{"compound": "RbTlS", "space_group": "No. 12", "method": "HISS", "theoretical VBM–CBM gap [eV]": 2.25}
{"compound": "FrRbMnF6", "space_group": "F-43m", "system": "(110) surface, 9.4 Å film", "method": "HISS", "EA [eV]": 3.87}